Calculated properties

Crystal; Space group; System; Functional; Remark; Result
cubic potassium hexabromotellurate; Fm-3m; -3% uniaxial strain along [001], other dimensions held; GGA-PBEsol; -; "directionally averaged hole effective mass (harmonic mean) 1.133 m_e; E_strain 2.033 meV atom⁻¹; uniaxial stress (+ tensile, − compressive) -0.674 GPa"
C6H18SSi2; C2/c; at 4 GPa; r²SCAN+rVV10; doubtful; directionally averaged hole effective mass (harmonic mean) 3.060 m_e
calcium zirconate (CaZrO3); P4/mbm; -; GGA-PBEsol; doubtful; directionally averaged hole effective mass (harmonic mean) 0.743 m_e
Pb2SeS; P-4m2; -; GGA-PBEsol; doubtful: the gap is so narrow that the bands may be inverted; directionally averaged hole effective mass (harmonic mean) 0.558 m_e
NaIF; I4/mmm; -; r²SCAN; -; directionally averaged hole effective mass (harmonic mean) 0.790 m_e
β-tridymite silica; -; +0.75% shear strain between [11-20] and [0001]; mTASK; doubtful; directionally averaged hole effective mass (harmonic mean) 1.438 m_e
BaSrZr2As4O16; C2/m; +2.4% shear strain between [010] and [001]; r²SCAN; doubtful; directionally averaged hole effective mass (harmonic mean) 4.146 m_e
scheelite-type strontium molybdate; -; at 8 GPa; vdW-DF2; doubtful; directionally averaged hole effective mass (harmonic mean) 2.433 m_e
ordered Al0.5Ga0.5Te; Cm; -; DFT-LDA; -; directionally averaged hole effective mass (harmonic mean) 0.266 m_e
GaB4As3PSb; P1; at 6 GPa; r²SCAN; -; directionally averaged hole effective mass (harmonic mean) 0.223 m_e
Rb2CaBr2I2; I4/mmm; -; r²SCAN; doubtful; directionally averaged hole effective mass (harmonic mean) 1.749 m_e
VAg2PO6; C2/m; -; GGA-PBEsol; doubtful; directionally averaged hole effective mass (harmonic mean) 2.830 m_e